Calculations on NaTcO3 [P2_1/m] with r²SCAN yield a net magnetic moment of 0.00 μB/atom.